Computed values

K<sub>2</sub>MgI<sub>2</sub>Br<sub>2</sub> (C2/m) / r2SCAN+rVV10 / electron density of states mass: 0.33 m_e / effective density of conduction states at 300 K: 4.8e+18 per cm³ / distance to the next conduction band: 1.20 eV / hole mass: 1.5 m_e / hole density of states mass: 5.1 m_e / effective density of valence states at 300 K: 2.9e+20 per cm³
CrHPO<sub>3</sub>·2H<sub>2</sub>O (P2<sub>1</sub>2<sub>1</sub>2<sub>1</sub>) / r2SCAN+U / electron density of states mass: 8.1 m_e / effective density of conduction states at 300 K: 5.8e+20 per cm³ / distance to the next conduction band of its spin: 0.18 eV / hole density of states mass: 34 m_e / effective density of valence states at 300 K: 5.1e+21 per cm³ / distance to the next valence band of its spin: 0.00 eV